Calculated properties

We ran r2SCAN with semicore states on a Ga atom (bonded to 4 O at 1.77 to 1.94 Å) in a-InGaZnO4 obtained at a quenching rate of 3 K ps⁻¹ (melt-quench model no. 7, without defects) (remark: such values missed their lab check; a learned potential made the glass) and found that its quadrupole coupling C_Q of ⁷¹Ga is 29.2 MHz.